Calculations on an O atom (bonded to 1 In and 3 Zn; 3.11 Å from the defect) at an O vacancy (charge +2; the missing O was bonded to 1 In and 3 Zn; nearest metals Zn at 1.9 Å, Zn at 2.3 Å, Zn at 2.4 Å, In at 2.5 Å and In at 3.3 Å) in indium zinc oxide (amorphous, 2 In per 1 Zn) with HSE06 on r2SCAN geometries (remark: such values missed their lab check; a learned potential made the glass) yield a ¹⁷O C_Q of 2.77 MHz.